- Pd4Sr3Sb4 (Immm, no. 71), neutral V_Sr (12-fold site), calculated in a cell of 33 atoms: PBEsol density of states within about 0.4 eV of the Fermi energy 0.506 states/eV per atom
- AlNaRb2H6 (Fm-3m, no. 225), Ge_Al, sublattice concentration 1/4: r²SCAN+rVV10 (remark: doubtful) total spin magnetic moment of the cell 0.481 Bohr magnetons, max. atomic spin moment ms 0.054 Bohr magnetons
- Ti6In2N (P4/mmm), Sn substituting for Ti (14-fold site), 16.7% Sn: vdW-DF3-opt2 density of states within about 0.4 eV of the Fermi energy 1.091 states/eV per atom
- Pd3Ag (Cmmm), Zn substituting for Pd (next to 4 Ag and 8 Pd), 1 in 27: PBEsol ΔE_sub -1.20 eV
- ordered ScOCl0.5Br0.5 (Pmm2, no. 25), sheet, 1 monolayer: r²SCAN+D3(BJ) (remark: doubtful) VBM depth below vacuum 7.73 eV
- MnMg2Se3 (1 0 0) (Imm2, no. 44), 4.2 Å thick film: HSE06 (remark: not the ground state) mean nearest-neighbour distance 2.486 Å, distance between the top and bottom atomic planes of the slab 2.513 Å, shortest interatomic contact 2.481 Å
- NiCu3Cs4As4 (P1, no. 1): r2SCAN mean Ni–neighbor distance (5 nearest neighbors) 2.374 Å
- CaFePN (P4/nmm), Cd substituting for Ca, 1 in 8: r²SCAN+SOC density of states within about 0.4 eV of the Fermi energy 0.344 states/eV per atom
- V5Mo2 (C2/m), (100) surface, 4.5 Å film: HSE06 work function 3.63 eV
- AgHS (Ama2), (110) surface, 4.3 Å film: HSE12s calculated band-gap energy 3.76 eV
- BaSr2Fe2O6 (I4/mmm), (101) surface, 11.3 Å film: r2SCAN (remark: not the ground state) density of states within about 0.2 eV of the Fermi energy 0.133 states/eV per atom, spin polarization around the Fermi energy -28.28 %, max. atomic spin moment ms 3.787 Bohr magnetons
- Zn2Ag2Ca (1 0 0) (I4/mmm, no. 139), 8.3 Å thick film: vdW-DF3-opt1 (remark: doubtful: it includes the strain energy of another functional's geometry) surface energy γ 0.98 J/m^2
- CsCl-type RhIn (Pm-3m): MS1 density of states within about 0.4 eV of the Fermi energy 0.507 states/eV per atom
- LaMg3Ca2 (P4/mmm, no. 123), neutral Mg_La, 72-atom supercell, referenced to the pure elements: PET-OMat-S (machine-learned potential) formation enthalpy 0.34 eV
- ordered In0.5Al0.5P0.5As0.5 (P-4m2, no. 115), neutral Al_As, calculated in a cell of 32 atoms: r²SCAN+D3(BJ)-ATM+SOC calculated gap between the highest occupied and lowest unoccupied levels 0.000 eV
- Ag3K3Sb2 (R-3m, no. 166): optB88-vdW calculated widest band gap in the vicinity of the Fermi level 1.297 eV, calculated gap between the highest occupied and lowest unoccupied levels 1.297 eV
- Zn5RhY6 (0 1 0) (Cmmm, no. 65), 22.2 Å thick film: r2SCAN density of states within about 0.2 eV of the Fermi energy 0.698 states/eV per atom
- Sr2Mg2Sb3 (P-1), neutral Sr vacancy (11-fold site), 28-atom cell, from the pure elements: r2SCAN formation enthalpy 4.30 eV
- Pt3Mo7W2 (Pm, no. 6), Hf_W (site 2 of 2), sublattice concentration 1/4: PBEsol density of states within about 0.4 eV of the Fermi energy 0.862 states/eV per atom
- Be2ZnTe3 (Cc), (010) surface, 18.3 Å film: PBEsol+D3(BJ) (remark: doubtful: it includes the strain energy of another functional's geometry) surface energy γ 0.70 J/m^2
- Zn3Pt (1 0 0) (Pmmn, no. 59), 4.4 Å thick film: r2SCAN density of states within about 0.2 eV of the Fermi energy 0.368 states/eV per atom
- Cu10NiCo3 (C2, no. 5): HISS calculated band-gap energy 0.00 eV
- Ti3Si2Ge4 (C2, no. 5): r2SCAN volume 15.2 Å^3/atom
- AlGaBaTe4 (1 0 0) (P4/nbm, no. 125), 16.8 Å thick film: HSE12 VBM depth below vacuum 6.09 eV